First-principles data

the reaction TiCpCl3* → TiCl3* + (Cp)* on Al-terminated γ-TiAl(110) precovered with 19.0 Ti per nm² (1.37 nm² cell) was studied in harmonic transition-state theory on optB88-vdW//rev-vdW-DF2 (remark: the same calculation in rev-vdW-DF2 missed its lab check on clean surfaces' barriers; the surface itself rearranges; the layer rearranges into a lower form than its reference; an adsorbed state may be short-lived; it may split as it lands; the barrier may be far too high, as the path may not begin at the reactant's lowest pose; the path may rise further; only an estimate, as no saddle converged; may be too fast, as any rise to the separated fragments isn't counted), where its log10(k1/s⁻¹), forward step, T = 200 °C equals 4.6, its log10(k1/s⁻¹), forward step, T = 300 °C equals 6.0 and its log10(k1/s⁻¹), forward step, T = 400 °C equals 7.0. the reaction Al(iPr-amd)I* → AlI* + iPr-amd* on Al/Cu-terminated η2-CuAl(001) (axes b < c < a) (iPr-amd: N,N'-diisopropylacetamidinate) was studied in r²SCAN+rVV10//rev-vdW-DF2 (remark: the same calculation in rev-vdW-DF2 missed its lab check), where its transition-state energy relative to the adsorbed reactant equals 1.31 eV. V_N near the SiO2/GaN(1-100) interface (6.2 Å into the GaN from interface 1, at a site bonded to 4 Ga) was studied in HISS (remark: one site in one model; the same calculation in HSE06 missed its lab check), where its Fermi level position above the GaN VBM where the stable charge state changes between +3 and +1 equals 0.80 eV, its Fermi level position above the GaN VBM where the stable charge state changes between +1 and 0 equals 3.43 eV and its Fermi level position above the GaN VBM where the stable charge state changes between 0 and -1 equals 3.57 eV. interstitial Zr in amorphous Ru37Ta37N26 (relaxed from the largest voids, mean over sites) was studied in r2SCAN meta-GGA (remark: this method missed its lab check; a learned potential made the glass; single hops understate the barrier to diffusion), where its lowest hopping barrier (single jump) equals 1.88 eV and its solution energy at the easiest hop's saddle against bulk Zr equals 1.21 eV. Within r²SCAN on r²SCAN+rVV10 geometries, 2H-WSe2 (P63/mmc) with V on 12.5% of the W sites (2.0×10²¹ cm⁻³) (bulk layered crystal, periodic array of neutral dopants, at the undoped r2SCAN+rVV10 lattice, no spin-orbit coupling) (remark: not checked against measurements) is found to have a mean position of the majority-spin V d resonance in the conduction band with respect to the valence band top of 1.53 eV, an onset of the majority-spin V d-derived states in the conduction band above the VBM of 0.87 eV, a majority-spin V d band top in the conduction band, referenced to the valence band maximum of 2.56 eV, an occupancy of the majority-spin V d-like state in the CB of 0.0 % and a PDOS weight on V of the majority-spin V-d conduction-band level of 46 %. Within optB88-vdW//rev-vdW-DF2, MoCl4 on NH-precovered Mo(110) (10.7 NH/nm²) (1.12 nm² cell) (remark: the same calculation in rev-vdW-DF2 missed its lab check on clean surfaces; an adsorbed state may be short-lived) is found to have an adsorption energy E_ads (negative = bound) of -3.06 eV. The copper-lanthanum pair (Cu_i–La_Al) in alpha-aluminum(III) oxide (charge +3, spin 1, about C1 symmetry, nucleus: O with 4 Al at 1.89 to 2.16 Å and 1 Cu at 1.93 Å, 1.93 Å from the atom with the most spin) was studied in HSE06 hybrid DFT, where its site-projected net spin of p character (PAW sphere) equals 0.126 electrons. A Ga atom (neighbours O at 1.82, 1.89 and 1.93 Å; H at 1.56 Å; nearest metal Ga at 2.88 Å; 1.56 Å from the defect) at an O vacancy with one H 3.0 Å away (charge +1; as H on metal; the missing O was bonded to 2 In and 2 Ga; the metals nearest to the vacant site are In at 2.2 Å, Ga at 2.4 Å, Ga at 2.4 Å, In at 2.8 Å and Ga at 3.4 Å) in amorphous InGaO_x (In/Ga = 1/1) was studied in LAK ΔSCF on r²SCAN geometries (remark: not checked against measurements; a learned potential made the glass; without the cell's charged background, about 0.2 eV higher per unit of positive charge), where its Ga 2p XPS binding energy shift vs. the mean over Ga atoms in the defect-free film equals -0.16 eV. A surface O atom (bonded to Hf, and to Mo of the adsorbate; accepting an H bond from O; 0.3 Å above the adsorbate-free surface's top heavy atom; one of 2 alike) beside the adsorbed product of the step O-H* + O-MoO2Cl* → (O)2MoO2* + HCl (earlier: MoO2Cl2 binds at O-H and loses Cl as HCl) on hydroxylated monoclinic HfO2(-111) surface (2.3 terminal OH/nm², 2.3 bridging OH/nm²) (coverage 0.76 per nm²) was studied in r²SCAN ΔSCF on r²SCAN+rVV10 geometries (remark: its lab check passed, but had no case like this; the product may have lower forms), where its O 1s binding energy (referenced to the vacuum level of the adsorbate-free surface, calibrated to one measured line) equals 535.25 eV, its binding energy offset of the oxygen 1s photoemission peak from the substrate's own peak equals 0.04 eV, its initial-state term of ΔEB(O 1s) relative to the substrate line equals 0.08 eV and its core-hole screening contribution to the O 1s BE shift relative to the substrate signal equals -0.04 eV. Within BEEF-vdW on rev-vdW-DF2 geometries, an ordered monolayer of the phosphonic acid C18H39O3P (R-PO(OH)2 → RPO3H* + H*, R = octadecyl, H* on a surface anion) on bare tetragonal SrTiO3(001), SrO-ended (2.2 molecules per nm², 2 per cell) (remark: not checked against measurements; protons moved, so the layer isn't quite the equation's product; includes a rearrangement of the surface) is found to have a ΔE_rxn per molecule (vs uncoated surface + gas, negative if favourable) of -4.35 eV. Within rev-vdW-DF2//r²SCAN+rVV10, pyridine adsorbed on bare Ge(111), with adatoms and rest atoms (2×2) (coverage 0.60 per nm², intact) (remark: the same calculation in r2SCAN+rVV10 missed its lab check) is found to have an adsorption energy (negative if bound) of -0.63 eV. Within HSE06-D3(BJ)//r²SCAN+rVV10, the etch step *Ga + *SbH2 + HF(g) → *Ga-F + SbH3(g) (HF turning SbH2 into SbH3; once the site has reacted with 2 HF) on clean GaSb(110) (1.58 nm² cell) (remark: not checked against measurements; a better way to the gas may need less; a higher saddle may lie on the way; the reference surface relaxed to a lower form) is found to have a maximum energy climb along the path through desorption, from any state to a later one of 2.14 eV.